Computed values

Calculations on the etch step (*O)2SiF2 + HF(g) → (*O)SiF3 + *OH (HF breaking the Si-O back bond, with a neighbouring group of the surface as the proton's relay; once the site has reacted with 1 HF) on amorphous SiO2 with an OH coverage of 4.1 nm⁻² (initial first coordination shell of one Si: F at 1.57, 1.58 Å and O at 1.59, 1.61 Å, in-plane cell area 1.45 nm²) with r²SCAN+rVV10 (remark: one patch of a glass that a learned potential made; one site of one small amorphous model; the surface is metastable, as it has a lower form) yield a ΔE_ZPE for the barrier measured from the adsorbed state of -0.08 eV, a ΔZPE of the transition state relative to the separated reactants of 0.01 eV, a zero-point correction to the adsorption energy before reaction of 0.09 eV and a ΔE_ZPE for the reaction, from isolated reactants to product of 0.09 eV.
With r²SCAN+rVV10, we obtain for the etch step H2O2(g) → H2O (near the surface, with no covalent bond to it) + O (on its neighbour Si and the site's own Si), with the surface's Si-Si (the named bond) parted (the first reaction of H2O2 near the Si-Si back bond of (*Si)2SiF2; once the site has reacted with 1 HF) on Si(111) with one H on each top Si atom (surface unit cell of 1.15 nm²) a ΔE_ZPE for the barrier measured from the adsorbed state of -0.04 eV, a ΔZPE of the transition state relative to the separated reactants of 0.01 eV, a zero-point correction to the adsorption energy before reaction of 0.04 eV and a ΔE_ZPE for the reaction, from isolated reactants to product of 0.03 eV.
With r²SCAN+rVV10, we obtain for the etch step (*Ge)(*Si)(*SiCl)GeCl + Cl2(g) → (*Si)(*SiCl)GeCl2 + *GeCl (Cl2 breaking the Ge-Ge back bond) on (100)-oriented Si0.5Ge0.5 with a 2×1 surface whose dimer atoms each carry one Cl (at the Ge that starts bonded to Cl at 2.16, Si at 2.40, Si at 2.47 and Ge at 2.44 Å, whose 2.44 Å bond breaks, 1.22 nm² cell) (remark: one random arrangement of the alloy) a zero-point vibrational energy (ZPVE) correction to the barrier height from the adsorbed state of -0.01 eV, a ΔZPE (separated reactants → TS) of 0.01 eV, a ZPE correction to the reactant adsorption energy of 0.01 eV and a ΔZPE_rxn (separated reactants → product) of 0.03 eV.
Calculations on the etch step (*Ge)(*GeH)2GeH + H2O(g) + H2O(g) → (*GeH)2GeH(OH) + *GeH + H2O(g) (H2O breaking the Ge-Ge back bond, with a second H2O as the proton's relay) on H-terminated Ge(110) (one H per surface Ge atom) (1.36 nm² supercell) with r²SCAN+rVV10 yield a zero-point vibrational energy (ZPVE) correction to the barrier height from the adsorbed state of -0.10 eV, a ΔZPE (separated reactants → TS) of 0.02 eV, a zero-point vibrational energy (ZPVE) correction to the coadsorption energy of the two unreacted molecules of 0.12 eV and a ΔZPE of reaction (isolated reactants to isolated products) of -0.02 eV.